Computed values

compound & symmetry & case & method & remark & longitudinal force constant Φ$_{L}$(Zn–O) for the 3 O atoms nearest to Zn [eV/Å²] & Zn–O stretching force constant for the 4th to 6th nearest O atoms [eV/Å²] \\
\hline
alpha-gallium sesquioxide & R$\bar{3}$c & zinc substitutional on gallium (Zn$_\text{Ga}$), q = +1, 2 unpaired spins & r²SCAN & sensitive to a small gap between the defect's levels & 5.1 & 1.8 \\